Calculated properties

Calculations on Al2CaPt2 [P4/nmm] with r²SCAN yield a ρ of 8.71 g cm⁻³, a formation energy with respect to competing phases of 6 meV/atom, a cohesion energy of 5.23 eV/atom and a DOS at EF of 0.48 per eV per atom.
With r²SCAN, we obtain for B2Ir5SiZn2 [P4/mbm] a ρ of 15.30 g cm⁻³, a formation energy with respect to competing phases of 18 meV/atom, a cohesion energy of 5.96 eV/atom and a DOS at EF of 0.12 per eV per atom.